glassy silicon aluminum oxynitride (Si0.86Al0.14O0.965N0.643) was studied in r2SCAN with HSE06's shift (remark: a learned potential made the glass), where its calculated band gap energy by the Tauc method equals 5.63 eV and its real part of the refractive index at 633 nm equals 1.716.
melt-quenched amorphous Co0.44Fe0.3Zr0.19Ta0.07 was studied in r²SCAN (remark: a learned potential made the glass), where its density ρ equals 8.742 g/cc, its average atomic coordination equals 12.4, its avg. bond length equals 2.697 angstrom and its formation energy equals -0.000492 eV per atom.
glassy Hf0.86La0.14Ox was studied in r2SCAN+rVV10 (remark: a learned potential made the glass), where its density ρ equals 8.985 g/cc, its elastic modulus equals 141 GPa, its avg. CN of cations equals 6.53, its avg. bond length equals 2.167 angstrom and its formation energy equals -3.76 eV per atom.
Within r2SCAN with HSE06's shift, glassy Mg0.5Si0.5Ox (remark: a learned potential made the glass) is found to have a calculated band gap energy by the Tauc method of 5.84 eV and a real part of the refractive index at 633 nm of 1.576.